{"compound": "SnNb₂C MAX phase", "system": "monocrystalline, zero surface specularity, mean over crystallographic orientations", "method": "RPBE + a Boltzmann size-effect model", "remark": "not checked against measurements; its bulk resistivity comes from a calculation that missed its lab check", "film resistivity ρ at t = 5 nm, T = 295 K [uOhm cm]": 31.3, "film resistivity ρ at t = 10 nm, T = 295 K [uOhm cm]": 25.0, "film resistivity ρ at t = 20 nm, T = 295 K [uOhm cm]": 21.8, "film resistivity ρ at t = 50 nm, T = 295 K [uOhm cm]": 19.9}
{"compound": "B2 RhAl", "space_group": "Pm-3m", "system": "averaged over orientations, single crystal with fully diffuse surfaces", "method": "PBEsol + a Boltzmann size-effect model", "remark": "not checked against measurements; its bulk resistivity comes from a calculation that missed its lab check", "film resistivity ρ at t = 5 nm, T = 295 K [uOhm cm]": 19.5, "film resistivity ρ at t = 10 nm, T = 295 K [uOhm cm]": 12.8, "film resistivity ρ at t = 20 nm, T = 295 K [uOhm cm]": 8.97, "film resistivity ρ at t = 50 nm, T = 295 K [uOhm cm]": 6.28}
{"compound": "CrB-type NbB", "system": "(110)-oriented single crystal, current in the (110) plane at 90° to [001], completely diffuse boundary scattering at the surfaces", "method": "r2SCAN + a Boltzmann size-effect model", "remark": "not checked against measurements; its bulk resistivity comes from a calculation that missed its lab check", "film resistivity ρ at t = 5 nm, T = 295 K [uOhm cm]": 20.8, "film resistivity ρ at t = 10 nm, T = 295 K [uOhm cm]": 15.2, "film resistivity ρ at t = 20 nm, T = 295 K [uOhm cm]": 12.1}
{"compound": "TiAl3-type Ga₃Hf", "system": "monocrystalline, zero surface specularity, mean over crystallographic orientations", "method": "PBEsol + a Boltzmann size-effect model", "remark": "not checked against measurements; its bulk resistivity comes from a calculation that missed its lab check", "film resistivity ρ at t = 5 nm, T = 295 K [uOhm cm]": 24.9, "film resistivity ρ at t = 10 nm, T = 295 K [uOhm cm]": 18.3, "film resistivity ρ at t = 20 nm, T = 295 K [uOhm cm]": 14.7, "film resistivity ρ at t = 50 nm, T = 295 K [uOhm cm]": 12.5}
{"compound": "B20 CoSi", "space_group": "P2₁3", "system": "(111)-oriented single crystal, current in the (111) plane at 90° to [10-1], completely diffuse boundary scattering at the surfaces", "method": "r2SCAN + a Boltzmann size-effect model", "remark": "not checked against measurements; its bulk resistivity comes from a calculation that missed its lab check; leaves out conduction by topological surface states", "film resistivity ρ at t = 5 nm, T = 295 K [uOhm cm]": 213, "film resistivity ρ at t = 10 nm, T = 295 K [uOhm cm]": 151, "film resistivity ρ at t = 20 nm, T = 295 K [uOhm cm]": 114}
{"compound": "NiCaN", "space_group": "P4₂/mmc", "system": "monocrystalline, zero surface specularity, mean over crystallographic orientations", "method": "PBEsol + a Boltzmann size-effect model", "remark": "not checked against measurements; its bulk resistivity comes from a calculation that missed its lab check", "film resistivity ρ at t = 5 nm, T = 295 K [uOhm cm]": 138, "film resistivity ρ at t = 10 nm, T = 295 K [uOhm cm]": 89.5, "film resistivity ρ at t = 20 nm, T = 295 K [uOhm cm]": 62.1, "film resistivity ρ at t = 50 nm, T = 295 K [uOhm cm]": 43.8}
{"compound": "Pd₃Ca₂Ge", "space_group": "R-3m", "system": "(0001) surface orientation, [11-20] transport direction, no grain boundaries, purely diffuse surface scattering", "method": "r2SCAN + a Boltzmann size-effect model", "remark": "not checked against measurements; its bulk resistivity comes from a calculation that missed its lab check", "film resistivity ρ at t = 5 nm, T = 295 K [uOhm cm]": 40.8, "film resistivity ρ at t = 10 nm, T = 295 K [uOhm cm]": 30.1, "film resistivity ρ at t = 20 nm, T = 295 K [uOhm cm]": 24.0}
{"compound": "In", "space_group": "I4/mmm", "system": "(110)-oriented single crystal, current in the (110) plane at 90° to [1-11], completely diffuse boundary scattering at the surfaces", "method": "r2SCAN + a Boltzmann size-effect model", "film resistivity ρ at t = 5 nm, T = 295 K [uOhm cm]": 18.4, "film resistivity ρ at t = 10 nm, T = 295 K [uOhm cm]": 14.1, "film resistivity ρ at t = 20 nm, T = 295 K [uOhm cm]": 11.9}
{"compound": "eta2-AlCu", "system": "(011) surface orientation, [01-1] transport direction, no grain boundaries, purely diffuse surface scattering", "method": "r2SCAN + a Boltzmann size-effect model", "remark": "not checked against measurements; its bulk resistivity comes from a calculation that missed its lab check", "film resistivity ρ at t = 5 nm, T = 295 K [uOhm cm]": 16.8, "film resistivity ρ at t = 10 nm, T = 295 K [uOhm cm]": 10.9, "film resistivity ρ at t = 20 nm, T = 295 K [uOhm cm]": 7.59}
{"compound": "ScRuSi", "space_group": "Pnma", "system": "(010) top surface, current along [100], single crystal with fully diffuse surfaces", "method": "r2SCAN + a Boltzmann size-effect model", "remark": "not checked against measurements; its bulk resistivity comes from a calculation that missed its lab check", "film resistivity ρ at t = 5 nm, T = 295 K [uOhm cm]": 165, "film resistivity ρ at t = 10 nm, T = 295 K [uOhm cm]": 148, "film resistivity ρ at t = 20 nm, T = 295 K [uOhm cm]": 140}
{"compound": "Ni₂B", "space_group": "I4/mcm", "system": "(111)-oriented single crystal, current in the (111) plane at 90° to [10-1], completely diffuse boundary scattering at the surfaces", "method": "r2SCAN + a Boltzmann size-effect model", "remark": "not checked against measurements; its bulk resistivity comes from a calculation that missed its lab check", "film resistivity ρ at t = 5 nm, T = 295 K [uOhm cm]": 19.7, "film resistivity ρ at t = 10 nm, T = 295 K [uOhm cm]": 14.3, "film resistivity ρ at t = 20 nm, T = 295 K [uOhm cm]": 11.5}
{"compound": "Nb₂B₃", "space_group": "Cmcm", "system": "(011)-oriented single crystal, current in the (011) plane at 90° to [100], completely diffuse boundary scattering at the surfaces", "method": "r2SCAN + a Boltzmann size-effect model", "remark": "not checked against measurements; its bulk resistivity comes from a calculation that missed its lab check", "film resistivity ρ at t = 5 nm, T = 295 K [uOhm cm]": 31.1, "film resistivity ρ at t = 10 nm, T = 295 K [uOhm cm]": 23.9, "film resistivity ρ at t = 20 nm, T = 295 K [uOhm cm]": 20.0}
{"compound": "γ-TiAl", "space_group": "P4/mmm", "system": "averaged over orientations, single crystal with fully diffuse surfaces", "method": "PBEsol + a Boltzmann size-effect model", "remark": "not checked against measurements; its bulk resistivity comes from a calculation that missed its lab check", "film resistivity ρ at t = 5 nm, T = 295 K [uOhm cm]": 29.2, "film resistivity ρ at t = 10 nm, T = 295 K [uOhm cm]": 24.4, "film resistivity ρ at t = 20 nm, T = 295 K [uOhm cm]": 22.0, "film resistivity ρ at t = 50 nm, T = 295 K [uOhm cm]": 20.6}
{"compound": "palladosilicide (Pd₂Si)", "system": "monocrystalline, zero surface specularity, mean over crystallographic orientations", "method": "r2SCAN + a Boltzmann size-effect model", "remark": "not checked against measurements; its bulk resistivity comes from a calculation that missed its lab check; the phonons aren't converged", "film resistivity ρ at t = 5 nm, T = 295 K [uOhm cm]": 41.1, "film resistivity ρ at t = 10 nm, T = 295 K [uOhm cm]": 31.9, "film resistivity ρ at t = 20 nm, T = 295 K [uOhm cm]": 27.0, "film resistivity ρ at t = 50 nm, T = 295 K [uOhm cm]": 24.2}
{"compound": "Al3Ir", "space_group": "P63/mmc", "system": "(0001) top surface, current along [11-20], single crystal with fully diffuse surfaces", "method": "r2SCAN + a Boltzmann size-effect model", "remark": "not checked against measurements; its bulk resistivity comes from a calculation that missed its lab check; the lattice has imaginary phonons at 295 K in one or more functionals", "film resistivity ρ at t = 5 nm, T = 295 K [uOhm cm]": 69.0, "film resistivity ρ at t = 10 nm, T = 295 K [uOhm cm]": 47.2, "film resistivity ρ at t = 20 nm, T = 295 K [uOhm cm]": 35.1}
{"compound": "B2 NiAl", "space_group": "Pm-3m", "system": "(111) top surface, current along [10-1], single crystal with fully diffuse surfaces", "method": "r2SCAN + a Boltzmann size-effect model", "remark": "not checked against measurements; its bulk resistivity comes from a calculation that missed its lab check", "film resistivity ρ at t = 5 nm, T = 295 K [uOhm cm]": 13.8, "film resistivity ρ at t = 10 nm, T = 295 K [uOhm cm]": 9.67, "film resistivity ρ at t = 20 nm, T = 295 K [uOhm cm]": 7.50}
{"compound": "AlMgSi", "space_group": "Pnma", "system": "(110)-oriented single crystal, current in the (110) plane at 90° to [1-10], completely diffuse boundary scattering at the surfaces", "method": "r2SCAN + a Boltzmann size-effect model", "remark": "not checked against measurements; its bulk resistivity comes from a calculation that missed its lab check", "film resistivity ρ at t = 5 nm, T = 295 K [uOhm cm]": 25.6, "film resistivity ρ at t = 10 nm, T = 295 K [uOhm cm]": 18.5, "film resistivity ρ at t = 20 nm, T = 295 K [uOhm cm]": 14.4}
{"compound": "Au2ScAl", "space_group": "Fm-3m", "system": "(110) top surface, current in that plane and perpendicular to [1-10], single crystal with fully diffuse surfaces", "method": "r2SCAN + a Boltzmann size-effect model", "remark": "not checked against measurements; its bulk resistivity comes from a calculation that missed its lab check; the phonons aren't converged; the lattice has imaginary phonons at 295 K in one or more functionals", "film resistivity ρ at t = 5 nm, T = 295 K [uOhm cm]": 49.2, "film resistivity ρ at t = 10 nm, T = 295 K [uOhm cm]": 45.7, "film resistivity ρ at t = 20 nm, T = 295 K [uOhm cm]": 44.0}
{"compound": "L12 ScAl₃", "space_group": "Pm-3m", "system": "monocrystalline, zero surface specularity, mean over crystallographic orientations", "method": "RPBE + a Boltzmann size-effect model", "remark": "not checked against measurements; its bulk resistivity comes from a calculation that missed its lab check", "film resistivity ρ at t = 5 nm, T = 295 K [uOhm cm]": 19.1, "film resistivity ρ at t = 10 nm, T = 295 K [uOhm cm]": 13.6, "film resistivity ρ at t = 20 nm, T = 295 K [uOhm cm]": 10.4, "film resistivity ρ at t = 50 nm, T = 295 K [uOhm cm]": 8.45}
{"compound": "InCu₄Ca", "space_group": "F-43m", "system": "monocrystalline, zero surface specularity, mean over crystallographic orientations", "method": "r2SCAN + a Boltzmann size-effect model", "remark": "not checked against measurements; its bulk resistivity comes from a calculation that missed its lab check", "film resistivity ρ at t = 5 nm, T = 295 K [uOhm cm]": 26.4, "film resistivity ρ at t = 10 nm, T = 295 K [uOhm cm]": 20.4, "film resistivity ρ at t = 20 nm, T = 295 K [uOhm cm]": 17.3, "film resistivity ρ at t = 50 nm, T = 295 K [uOhm cm]": 15.4}
{"compound": "LiRuGa2", "space_group": "Fm-3m", "system": "averaged over orientations, single crystal with fully diffuse surfaces", "method": "r2SCAN + a Boltzmann size-effect model", "remark": "not checked against measurements; its bulk resistivity comes from a calculation that missed its lab check", "film resistivity ρ at t = 5 nm, T = 295 K [uOhm cm]": 31.7, "film resistivity ρ at t = 10 nm, T = 295 K [uOhm cm]": 27.3, "film resistivity ρ at t = 20 nm, T = 295 K [uOhm cm]": 25.1, "film resistivity ρ at t = 50 nm, T = 295 K [uOhm cm]": 23.9}
{"compound": "ZrSi2-type LuGe₂", "system": "(100)-oriented single crystal, current in the (100) plane at 90° to [001], completely diffuse boundary scattering at the surfaces", "method": "r2SCAN + a Boltzmann size-effect model", "remark": "not checked against measurements; its bulk resistivity comes from a calculation that missed its lab check", "film resistivity ρ at t = 5 nm, T = 295 K [uOhm cm]": 69.6, "film resistivity ρ at t = 10 nm, T = 295 K [uOhm cm]": 57.6, "film resistivity ρ at t = 20 nm, T = 295 K [uOhm cm]": 51.5}
{"compound": "InPd", "space_group": "Pm-3m", "system": "(110) surface orientation, [001] transport direction, no grain boundaries, purely diffuse surface scattering", "method": "r2SCAN + a Boltzmann size-effect model", "remark": "not checked against measurements; its bulk resistivity comes from a calculation that missed its lab check", "film resistivity ρ at t = 5 nm, T = 295 K [uOhm cm]": 18.0, "film resistivity ρ at t = 10 nm, T = 295 K [uOhm cm]": 14.5, "film resistivity ρ at t = 20 nm, T = 295 K [uOhm cm]": 12.4}
{"compound": "AlB2-type VB2", "space_group": "P6/mmm", "system": "(10-10) top surface, current in that plane and perpendicular to [-12-10], single crystal with fully diffuse surfaces", "method": "r2SCAN + a Boltzmann size-effect model", "remark": "not checked against measurements; its bulk resistivity comes from a calculation that missed its lab check", "film resistivity ρ at t = 5 nm, T = 295 K [uOhm cm]": 11.9, "film resistivity ρ at t = 10 nm, T = 295 K [uOhm cm]": 9.21, "film resistivity ρ at t = 20 nm, T = 295 K [uOhm cm]": 7.73}
{"compound": "Rh₃Y₂Ge", "space_group": "R-3m", "system": "monocrystalline, zero surface specularity, mean over crystallographic orientations", "method": "PBEsol + a Boltzmann size-effect model", "remark": "not checked against measurements; its bulk resistivity comes from a calculation that missed its lab check", "film resistivity ρ at t = 5 nm, T = 295 K [uOhm cm]": 48.3, "film resistivity ρ at t = 10 nm, T = 295 K [uOhm cm]": 39.6, "film resistivity ρ at t = 20 nm, T = 295 K [uOhm cm]": 35.1, "film resistivity ρ at t = 50 nm, T = 295 K [uOhm cm]": 32.7}
{"compound": "Pd5ZnP", "space_group": "P4/mmm", "system": "averaged over orientations, single crystal with fully diffuse surfaces", "method": "r2SCAN+SOC + a Boltzmann size-effect model", "remark": "not checked against measurements; its bulk resistivity comes from a calculation that missed its lab check", "film resistivity ρ at t = 5 nm, T = 295 K [uOhm cm]": 27.9, "film resistivity ρ at t = 10 nm, T = 295 K [uOhm cm]": 20.4, "film resistivity ρ at t = 20 nm, T = 295 K [uOhm cm]": 16.4, "film resistivity ρ at t = 50 nm, T = 295 K [uOhm cm]": 13.9}
{"compound": "CsCl-type AlPd", "system": "(111)-oriented single crystal, current in the (111) plane at 90° to [10-1], completely diffuse boundary scattering at the surfaces", "method": "r2SCAN + a Boltzmann size-effect model", "remark": "not checked against measurements; its bulk resistivity comes from a calculation that missed its lab check", "film resistivity ρ at t = 5 nm, T = 295 K [uOhm cm]": 15.9, "film resistivity ρ at t = 10 nm, T = 295 K [uOhm cm]": 11.7, "film resistivity ρ at t = 20 nm, T = 295 K [uOhm cm]": 9.47}
{"compound": "InAuLi₂", "space_group": "F-43m", "system": "(111)-oriented single crystal, current in the (111) plane at 90° to [10-1], completely diffuse boundary scattering at the surfaces", "method": "r2SCAN + a Boltzmann size-effect model", "remark": "not checked against measurements; its bulk resistivity comes from a calculation that missed its lab check", "film resistivity ρ at t = 5 nm, T = 295 K [uOhm cm]": 18.5, "film resistivity ρ at t = 10 nm, T = 295 K [uOhm cm]": 13.7, "film resistivity ρ at t = 20 nm, T = 295 K [uOhm cm]": 11.2}
{"compound": "Ni₂YSi₂", "space_group": "I4/mmm", "system": "(100)-oriented single crystal, current in the (100) plane at 90° to [010], completely diffuse boundary scattering at the surfaces", "method": "r2SCAN + a Boltzmann size-effect model", "remark": "not checked against measurements; its bulk resistivity comes from a calculation that missed its lab check", "film resistivity ρ at t = 5 nm, T = 295 K [uOhm cm]": 17.7, "film resistivity ρ at t = 10 nm, T = 295 K [uOhm cm]": 14.8, "film resistivity ρ at t = 20 nm, T = 295 K [uOhm cm]": 13.3}
{"compound": "InAgLi₂", "space_group": "F-43m", "system": "(001)-oriented single crystal, current in the (001) plane at 90° to [110], completely diffuse boundary scattering at the surfaces", "method": "r2SCAN + a Boltzmann size-effect model", "remark": "not checked against measurements; its bulk resistivity comes from a calculation that missed its lab check", "film resistivity ρ at t = 5 nm, T = 295 K [uOhm cm]": 17.6, "film resistivity ρ at t = 10 nm, T = 295 K [uOhm cm]": 13.0, "film resistivity ρ at t = 20 nm, T = 295 K [uOhm cm]": 10.4}
{"compound": "L12 Cu3Au", "space_group": "Pm-3m", "system": "(110) top surface, current along [001], single crystal with fully diffuse surfaces", "method": "r2SCAN + a Boltzmann size-effect model", "remark": "not checked against measurements; its bulk resistivity comes from a calculation that missed its lab check", "film resistivity ρ at t = 5 nm, T = 295 K [uOhm cm]": 10.9, "film resistivity ρ at t = 10 nm, T = 295 K [uOhm cm]": 7.31, "film resistivity ρ at t = 20 nm, T = 295 K [uOhm cm]": 5.27}
{"compound": "MgPd5P", "space_group": "P4/mmm", "system": "(111) top surface, current along [1-10], single crystal with fully diffuse surfaces", "method": "r2SCAN + a Boltzmann size-effect model", "remark": "not checked against measurements; its bulk resistivity comes from a calculation that missed its lab check", "film resistivity ρ at t = 5 nm, T = 295 K [uOhm cm]": 38.8, "film resistivity ρ at t = 10 nm, T = 295 K [uOhm cm]": 26.2, "film resistivity ρ at t = 20 nm, T = 295 K [uOhm cm]": 19.3}